First-principles data

[r²SCAN] KNa2BN2 [I4/mmm]: highest polar longitudinal optical phonon frequency = 1766 cm^-1